Calculated properties

paraelectric SnPS3, +1.5% biaxial strain in the (001) plane
functional: PBEsol
remark: doubtful: it includes the strain energy of another functional's geometry
energy relative to the unstrained cell: 4.642 meV/atom

yttrium niobate (I-4m2, tetragonal), +2% uniaxial strain along [110]
functional: MACE-MPA-0 (machine-learned potential)
energy relative to the unstrained cell: 1.729 meV/atom
uniaxial stress, positive in tension: 1.849 GPa

Si8CGe7 (Amm2), +1% uniaxial strain along [100]
functional: PET-MAD-S 1.6 (machine-learned potential)
energy relative to the unstrained cell: 0.813 meV/atom
uniaxial stress, positive in tension: 1.318 GPa

Cs2TiGe3O9 (P63/m, hexagonal), +1.5% biaxial strain in the (0001) plane, other dimensions held
functional: PET-MAD-S 1.6 (machine-learned potential)
energy relative to the unstrained cell: 3.248 meV/atom
mean in-plane stress, positive in tension: 2.068 GPa

PdSe2O5 (C2/c), -3% biaxial strain in the (010) plane, other dimensions held
functional: rev-vdW-DF2
energy relative to the unstrained cell: 6.587 meV/atom
mean in-plane stress, positive in tension: -2.298 GPa

Se (P3121), -0.75% biaxial strain in the (0001) plane
functional: PET-OMAD-S+D3(BJ) (machine-learned potential)
energy relative to the unstrained cell: 0.386 meV/atom
mean in-plane stress, positive in tension: -0.371 GPa

titanium dioxide (P3121, trigonal), +1% uniaxial strain along [11-20]
functional: PBE
energy relative to the unstrained cell: 0.305 meV/atom
uniaxial stress, positive in tension: 0.510 GPa

Cu2NiTi3S8 (R-3m, rhombohedral), -1.6% biaxial strain in the (0001) plane
functional: CHGNet 0.3.0 (machine-learned potential)
energy relative to the unstrained cell: 3.250 meV/atom
mean in-plane stress, positive in tension: -1.908 GPa

CoAgNi (P3m1, trigonal), -0.75% uniaxial strain along [0001]
functional: EAM (force field)
energy relative to the unstrained cell: 0.396 meV/atom
uniaxial stress, positive in tension: -1.288 GPa

cubic aluminum nitride (F-43m, cubic), +1.5% uniaxial strain along [111]
functional: PBEsol+D3(BJ)
energy relative to the unstrained cell: 2.968 meV/atom
uniaxial stress, positive in tension: 6.137 GPa

2H-silicon carbide, +1.5% biaxial strain in the (10-10) plane, other dimensions held
functional: PBEsol
energy relative to the unstrained cell: 8.111 meV/atom
mean in-plane stress, positive in tension: 8.191 GPa

WMoS2Se2 (P-3m1), -1% uniaxial strain along [1-100]
functional: PET-MAD-S 1.6+D3(BJ) (machine-learned potential)
energy relative to the unstrained cell: 1.109 meV/atom
uniaxial stress, positive in tension: -1.920 GPa

FeCoNi (Imm2, orthorhombic), +1% uniaxial strain along [100]
functional: MACE-MPA-0 (machine-learned potential)
energy relative to the unstrained cell: 0.612 meV/atom
uniaxial stress, positive in tension: 1.705 GPa

GaAlP2 (Cm), +1.6% biaxial strain in the (001) plane
functional: PBEsol
energy relative to the unstrained cell: 4.794 meV/atom
mean in-plane stress, positive in tension: 2.397 GPa

ordered Ga0.5Al0.25In0.25Sb (Pmm2, orthorhombic), +4.5% uniaxial strain along [010], other dimensions held
functional: PET-OMat-S (machine-learned potential)
energy relative to the unstrained cell: 14.60 meV/atom
uniaxial stress, positive in tension: 3.147 GPa

C14 TiMn2, +2% biaxial strain in the (0001) plane, other dimensions held
functional: PET-OMat-S (machine-learned potential)
energy relative to the unstrained cell: 11.64 meV/atom
mean in-plane stress, positive in tension: 7.042 GPa

chromium silicon telluride, 2D form, +3% biaxial strain in its plane
functional: PET-OMat-S (machine-learned potential)
energy relative to the unstrained cell: 14.73 meV/atom
mean in-plane stress, positive in tension: 1.849 N/m

IGZO (R3m, rhombohedral), +1.5% biaxial strain in the (0001) plane
functional: r²SCAN
energy relative to the unstrained cell: 4.585 meV/atom
mean in-plane stress, positive in tension: 4.034 GPa

ordered CoSi0.25Ge0.75 (R3, rhombohedral), -1% biaxial strain in the (0001) plane
functional: PBEsol
energy relative to the unstrained cell: 2.887 meV/atom
mean in-plane stress, positive in tension: -3.912 GPa

PbSi3C2Ge2 (Cmm2), -1% uniaxial strain along [001]
functional: SevenNet-l3i5 (machine-learned potential)
remark: doubtful: it relaxed to a cell whose proportions differ from the given one's by over 8%
energy relative to the unstrained cell: 0.263 meV/atom
uniaxial stress, positive in tension: -0.473 GPa

AsI3 (R-3), +0.8% uniaxial strain along [1-100]
functional: rev-vdW-DF2
energy relative to the unstrained cell: 0.197 meV/atom
uniaxial stress, positive in tension: 0.243 GPa

Hf5CN4 (R-3m, rhombohedral), -0.75% biaxial strain in the (0001) plane
functional: SevenNet-0 (machine-learned potential)
energy relative to the unstrained cell: 1.506 meV/atom
mean in-plane stress, positive in tension: -2.715 GPa

ordered Ge1.5Si1.5N4 (C2, monoclinic), +1.5% biaxial strain in the (010) plane
functional: PBE
energy relative to the unstrained cell: 4.240 meV/atom
mean in-plane stress, positive in tension: 4.587 GPa

MgZn3S2Se2 (P3m1), -1.5% uniaxial strain along [0001]
functional: PBE
energy relative to the unstrained cell: 1.488 meV/atom
uniaxial stress, positive in tension: -1.402 GPa

skutterudite EuOs4Sb12, +2% uniaxial strain along [111]
functional: CHGNet 0.3.0 (machine-learned potential)
energy relative to the unstrained cell: -0.023 meV/atom
uniaxial stress, positive in tension: -0.054 GPa

ordered Ge0.125Si0.875 (P-43m, cubic), -3.6% biaxial strain in the (001) plane, other dimensions held
functional: PBE
energy relative to the unstrained cell: 37.07 meV/atom
mean in-plane stress, positive in tension: -8.500 GPa

In2GaAl3N6 (Cm, monoclinic), +3% shear strain between [100] and [010]
functional: PBEsol
energy relative to the unstrained cell: 2.749 meV/atom
shear stress: 2.417 GPa

B2 ruthenium aluminide, +2.4% uniaxial strain along [110]
functional: PET-MAD-S 1.6 (machine-learned potential)
energy relative to the unstrained cell: 6.346 meV/atom
uniaxial stress, positive in tension: 6.455 GPa

ordered Ba0.5Sr0.5TiO3 (Imm2, orthorhombic), +2.4% uniaxial strain along [100], other dimensions held
functional: PET-MAD-S 1.6 (machine-learned potential)
energy relative to the unstrained cell: 5.384 meV/atom
uniaxial stress, positive in tension: 5.576 GPa

Co7Ni (Pmm2, orthorhombic), +1.5% biaxial strain in the (001) plane
functional: PET-OMat-S (machine-learned potential)
energy relative to the unstrained cell: 4.972 meV/atom
mean in-plane stress, positive in tension: 4.854 GPa

PbTiCl6 (R3, rhombohedral), +2% biaxial strain in the (0001) plane
functional: rev-vdW-DF2
energy relative to the unstrained cell: 2.396 meV/atom
mean in-plane stress, positive in tension: 0.690 GPa

AgY2Ge2 (P4/mbm, tetragonal), +2% biaxial strain in the (100) plane
functional: PBEsol
energy relative to the unstrained cell: 7.664 meV/atom
mean in-plane stress, positive in tension: 2.789 GPa